r2SCAN+rVV10 predicts that the band of the Si-H stretch of SiH bonded to three Si (2 modes per cell) beside the reacting site before the step SiH2Cl2(g) → SiH2Cl* + Cl* (at two bonded surface atoms (bare Ge and bare Ge)) on otherwise H-covered Si(110) (1.3 nm² cell) (remark: not checked against measurements) has an out-of-plane IR intensity per cell of 26 km/mol.

r2SCAN ΔSCF on r2SCAN+rVV10 geometries predicts that a surface As atom (bonded to H and 3 Ga; 0.4 Å below the adsorbate-free surface's top heavy atom) beside the adsorbed product of the step H2O → OH* + H* (H2O dissociates at a bond to H) on bare GaAs(110) surface (adsorbed at a surface density of 0.74 × 10¹⁴ per cm²) (remark: its lab check passed, but had no case like this; its calibration, in a metal, may not carry over; the product may have lower forms) has an As 3d5/2 core-level binding energy (CLBE, from the surface's pre-adsorption vacuum level, aligned to one measured peak) of 46.29 eV.